First-principles data

Within vdW-DF-cx, Cu2AgBr4 (#111) (under 1 GPa pressure) is found to have a density of states within about 0.2 eV of the Fermi level of 0.922 states/eV per atom. Within mBEEF, AuAg2Te2 (C2/m) (+2.4% biaxial strain in the (010) plane) is found to have a density of states within about 0.2 eV of the Fermi level of 0.254 states/eV per atom. Within LDA, quaternary Heusler MnFeCoGa (F-43m) is found to have a density of states within about 0.2 eV of the Fermi level of 1.094 states/eV per atom, a mean Fermi velocity of 1.031 10⁵ m/s, a spin polarisation near the Fermi level of 88.63 % and a largest spin moment on one atom of 2.535 μB. CuTlO2 (#194) (biaxially strained by +3% in the (0001) plane, cell otherwise fixed) was studied in HSE06 (remark: doubtful: the average over energy may be far from the value at the Fermi level itself, and can even change the other way), where its density of states within about 0.2 eV of the Fermi level equals 0.232 states/eV per atom. Within LDA, Co2MgAsP (#107) is found to have a density of states within about 0.2 eV of the Fermi level of 0.634 states/eV per atom. Within PBEsol, SnAu4Li (#216) is found to have a density of states within about 0.2 eV of the Fermi level of 0.571 states/eV per atom. Co3MoSi2 (#123) (in the MoRu3Si2 lattice) was studied in r2SCAN-L, where its density of states within about 0.2 eV of the Fermi level equals 0.539 states/eV per atom, its spin polarisation near the Fermi level equals 31.49 % and its largest spin moment on one atom equals 0.886 μB. Within rSCAN, SnV2 (#139) is found to have a density of states within about 0.2 eV of the Fermi level of 0.638 states/eV per atom and a mean Fermi velocity of 3.362 10⁵ m/s. Mn4TiTaB2 (#38) ([100] axis strained uniaxially by +2.4%) was studied in SOGGA, where its density of states within about 0.2 eV of the Fermi level equals 0.869 states/eV per atom, its spin polarisation near the Fermi level equals -16.59 % and its largest spin moment on one atom equals 0.338 μB. Within WC, VHfAl2N4 (#160) is found to have a density of states within about 0.2 eV of the Fermi level of 0.215 states/eV per atom. Ca3RhO6 (Fm-3m) was studied in r2SCAN (remark: doubtful: two programs disagree under PBEsol), where its density of states within about 0.2 eV of the Fermi level equals 0.739 states/eV per atom. ZnSc3O (#63) was studied in HSE06, where its density of states within about 0.2 eV of the Fermi level equals 0.325 states/eV per atom. InCu4Au (#65) was studied in HLE17, where its density of states within about 0.2 eV of the Fermi level equals 0.267 states/eV per atom. Mo3Nb2Ti (#65) (under biaxial strain of -0.75% in the (010) plane) was studied in r2SCAN, where its density of states within about 0.2 eV of the Fermi level equals 1.009 states/eV per atom, its energy relative to the unstrained cell equals 1.026 meV/atom and its mean in-plane stress, positive in tension equals -1.447 GPa. Zn2Ca3As4 (#12) was studied in r2SCAN, where its density of states within about 0.2 eV of the Fermi level equals 0.091 states/eV per atom, its shear modulus (Hill average) equals 35.13 GPa, its Young's modulus (Hill average) equals 87.48 GPa, its Poisson's ratio (Hill average) equals 0.245, its longitudinal speed of sound in a polycrystal equals 4.768 km/s and its transverse speed of sound in a polycrystal equals 2.771 km/s. NiHf2Si2 (#12) (biaxially strained by +2.4% in the (001) plane, cell otherwise fixed) was studied in LDA, where its density of states within about 0.2 eV of the Fermi level equals 0.539 states/eV per atom. Within r2SCAN, Pd8Te (#139) ([110] axis strained uniaxially by +0.75%) is found to have a density of states within about 0.2 eV of the Fermi level of 1.006 states/eV per atom, an energy relative to the unstrained cell of 0.056 meV/atom and a uniaxial stress, positive in tension of 0.161 GPa. Within r2SCAN, MoTi3Si4 (#6) (under biaxial strain of -1.5% in the (001) plane) is found to have a density of states within about 0.2 eV of the Fermi level of 0.524 states/eV per atom, an energy relative to the unstrained cell of 7.050 meV/atom and a mean in-plane stress, positive in tension of -4.908 GPa. Within WC, NbRu2Al3 (P4/mmm) (+1.12% shear strain between [001] and [100]) is found to have a density of states within about 0.2 eV of the Fermi level of 0.741 states/eV per atom, an energy relative to the unstrained cell of 0.680 meV/atom and a shear stress of 1.359 GPa. Ni3IrZr2 (#166) was studied in N12, where its density of states within about 0.2 eV of the Fermi level equals 0.925 states/eV per atom. Within PBEsol, Sn2AgNi (#11) is found to have a density of states within about 0.2 eV of the Fermi level of 0.376 states/eV per atom. RuTiSrBaO6 (#216) was studied in HSE06, where its density of states within about 0.2 eV of the Fermi level equals 0.174 states/eV per atom, its spin polarisation near the Fermi level equals -100 % and its largest spin moment on one atom equals 1.299 μB. Within SCAN, PtFe7 (#65) is found to have a density of states within about 0.2 eV of the Fermi level of 0.715 states/eV per atom, a spin polarisation near the Fermi level of -48.78 % and a largest spin moment on one atom of 2.854 μB. RuMnBr6 (#12) (in the CuRuBr6 lattice) was studied in vdW-DF2, where its density of states within about 0.2 eV of the Fermi level equals 0.719 states/eV per atom, its spin polarisation near the Fermi level equals -20.18 % and its largest spin moment on one atom equals 3.986 μB. AlIrLu (#189) (under biaxial strain of -1.2% in the (0001) plane) was studied in r2SCAN+SOC, where its density of states within about 0.2 eV of the Fermi level equals 0.627 states/eV per atom, its energy relative to the unstrained cell equals 0.696 meV/atom and its mean in-plane stress, positive in tension equals -0.632 GPa. CoCaSb2 (#129) (under 6 GPa pressure) was studied in PBEsol+SOC, where its density of states within about 0.2 eV of the Fermi level equals 0.559 states/eV per atom, its largest spin moment on one atom equals 0.583 μB and its largest orbital moment on one atom, in size equals 0.043 μB. Within WC, CrC (#225) (under biaxial strain of -3% in the (001) plane) is found to have a density of states within about 0.2 eV of the Fermi level of 0.980 states/eV per atom, a mean Fermi velocity of 3.295 10⁵ m/s and a largest spin moment on one atom of 0.000 μB. Within LDA, PtMnYP2 (#119) is found to have a density of states within about 0.2 eV of the Fermi level of 0.511 states/eV per atom. Within r2SCAN, MoPd2Ag (P4/mmm) (at 16 GPa) is found to have a density of states within about 0.2 eV of the Fermi level of 0.648 states/eV per atom, a mean Fermi velocity of 3.475 10⁵ m/s, a spin polarisation near the Fermi level of 87.50 % and a largest spin moment on one atom of 2.344 μB. Within r2SCAN, Ta2Fe3Co (R-3m) (spins parallel) is found to have a density of states within about 0.2 eV of the Fermi level of 1.015 states/eV per atom, a spin polarisation near the Fermi level of 16.52 % and a largest spin moment on one atom of 2.541 μB. Al3Au5 (#65) was studied in HSE06, where its density of states within about 0.2 eV of the Fermi level equals 0.178 states/eV per atom. Within PBEsol, PbGeTe6 (P4/mmm) is found to have a density of states within about 0.2 eV of the Fermi level of 0.401 states/eV per atom.